DFT results

At the AM05 level, Ag1 As1 Be1 [P63/mmc] shows an average volume per atom of 16 A^3/atom. At the HSE06 hybrid DFT level, Cd1 Mn1 P1 [P4/nmm] shows an average volume per atom of 18 A^3/atom. According to MS-B86bl, Au2 Ni1 Pd1 Sn8 [I4/mmm] has an average volume per atom of 23 A^3/atom. At the r2SCAN meta-GGA level, Ge1 In2 Mg1 N4 [I-42m] shows an average volume per atom of 14 A^3/atom.